First-principles data

crystal  space group  system  theory  remark  result
1T-lithium titanium disulfide  P-3m1  neutral Li self-interstitial, supercell of 36 atoms  DFT-PBEsol  -  largest displacement magnitude among host-lattice atoms 0.310 Å
potassium wolframate  C2/m  neutral K monovacancy (site 2 of 2), 28-atom supercell, referenced to the pure elements  r2SCAN+D3(BJ)  doubtful: it includes the strain energy of another functional's geometry  E_form 5.92 eV